* Ba₃Y₂O₅Cl₂ in I4/mmm, #139: r2SCAN density ρ 5.05 g/cm3, energy relative to competing phases -1 meV atom⁻¹, energy of cohesion 5.92 eV atom⁻¹
* Mn₂InN in P6₃/mmc, #194, compare: mixture: LDA V_LDA 11.42 Å³/atom, LDA-calculated formation enthalpy ΔH_f at 0 K -0.277 eV atom⁻¹, largest atomic magnetic moment in the local density approximation 0.00 μ_B